Computed values

crystal, symmetry, theory, remark, result
Cu7Ag, Fm-3m, PET-OMAD-S (machine-learned potential), -, polycrystalline longitudinal sound velocity 4.738 km/s; transverse sound velocity vt of the polycrystalline aggregate 2.276 km/s; Debye temperature from elastic constants 332.2 K
trigonal BaB2O3F2, "P31m, no. 157", SCAN+rVV10, -, computed band gap 8.0 eV
hexagonal URhSn, "P-62m, no. 189", N12, -, heat of formation -0.6 eV/atom
Hf2CN, C2/m, DFT-PBEsol, doubtful: two programs disagree under PBEsol, R(589 nm) 34.29 %; imaginary part of the refractive index at 589 nm 1.597; imaginary part of the refractive index at 193 nm 2.043
hexagonal close-packed tantalum, -, revTPSS, -, D(E) averaged from about 0.2 eV below to about 0.2 eV above EF 1.284 states/eV per atom
tetragonal ZnRhSi2, "P4/nmm, no. 129", DFT-PBEsol, -, K0 143 GPa
monoclinic magnesium cyanamide, "C2/m, no. 12", rev-vdW-DF2, -, harmonic average of the effective mass of holes over crystal directions 1.191 m₀
tetragonal BaAgPO4, "I-4, no. 82", DFT-PBEsol, -, lowest q = 0 optical phonon frequency ν_opt (minus sign if imaginary) -37.84 cm^-1; optical absorption threshold at 10 per micron 5.471 eV; R(589 nm) 8.110 %; refractive index at a wavelength of 589 nm 1.796; imaginary part of the refractive index at 589 nm 0.000; refractive index at a wavelength of 193 nm 2.065